Calculated properties

At the PBEsol level, $\mathrm{F_{i}}$ migration in α-quartz SiO$_2$ (path: the lowest for long-range travel along one line, charge -1) (remark: a rival form or path lies close; not checked against measurements) shows a migration volume (positive if pressure raises the barrier) of -5.9 Å³, a slope of the migration barrier with tensile biaxial strain in the (001) plane of 42 meV/%, a slope of the migration barrier with tensile strain under uniaxial stress along [100] (minimum over orientations) of -2 meV/% and a slope of the migration barrier with tensile strain under uniaxial stress along [100] (maximum over orientations) of 28 meV/%.

According to HSE06-D3(BJ)//r²SCAN+rVV10, the reaction In* + 3 F* + PMe3(g) → In vacancy + InF3(PMe3)(g) at a top In atom (originally bonded to 3 O and 3 F) on fluorinated bixbyite In2O3(111), with 3.4 F per nm² (1.78 nm² cell) (remark: not checked against measurements) has an overall reaction energy per atom removed of 4.45 eV.